compound, symmetry, system, functional, remark, binding energy (positive if they attract) [eV]
Mo, Im-3m, "Ta-O pair (Ta on Mo's site and interstitial O), 108-site supercell, 1.94 Å apart, sharing 3 host neighbours, O beside 4 Mo", RPBE on rescaled r2SCAN geometries, not checked against measurements, 0.008